Simulation summary

Calculations on HfTaN (space group P31m, no. 157) with PET-OMAD-S (machine-learned potential) (remark: without LO-TO splitting) yield a highest Γ-point phonon frequency of 569 cm^-1.

Calculations on a freestanding sheet of BiSbSeTe2 (in-plane ε_xx = ε_yy = +4%) with PET-MAD-S 1.6 (machine-learned potential) (remark: without LO-TO splitting) yield a highest Γ-point phonon frequency of 175 cm^-1.